First-principles data

r²SCAN predicts that the (10-10) surface of CdSn3Se4 [R-3m] (4.8 Å film) (remark: doubtful: the cells may differ in a second way, such as a distortion that only some of them made, so their differences needn't come from the stated change) has an electron affinity χ of 3.97 eV.

r2SCAN+SOC gives the (11-20) surface plane of LaTlSSe [R3m] (8.6 Å thick film) (remark: doubtful: it includes the strain energy of another functional's geometry) a surface energy γ of 0.58 J m⁻².

HSE gives the (101) surface plane of rutile vanadium(IV) oxide [P42/mnm] (9.5 Å thick film) (remark: doubtful: it includes the strain energy of another functional's geometry) a surface energy γ of 0.88 J m⁻².

HSE predicts that the (010) surface plane of YSeO3F [P21/m] (14.0 Å thick film) has an electron affinity χ of 2.06 eV.

r2SCAN+rVV10 gives a film with its surfaces parallel to the (110) planes of HfAl (≈12 Å thick, Hf → Ta substitution at the outermost Hf sites) an average DOS within approximately ±0.2 eV of the Fermi level of 0.591 states/eV per atom.

r²SCAN gives the (010) surface of Ti2Ta2Zn [Fmmm] (6.5 Å film) an average DOS within approximately ±0.2 eV of the Fermi level of 1.434 states/eV per atom.

PBEsol+DMFT gives a film with its surfaces parallel to the (111) planes of Mn3Rh (with a thickness of about 8 Å) a maximum dynamically screened moment of a d shell in the paramagnetic state of 1.102 μB, a highest instantaneous on-site magnetic moment of the d electrons of 2.422 μB and a mass enhancement m*/m of 1.978.

GGA-PBEsol predicts that the (110) surface plane of Hf4MnFe3 [P4/mmm] (6.6 Å thick film) has an average DOS within approximately ±0.2 eV of the Fermi level of 1.081 states/eV per atom, a spin polarisation of the electronic states near the Fermi level of -42.03 % and a largest on-site spin moment of 2.569 μB.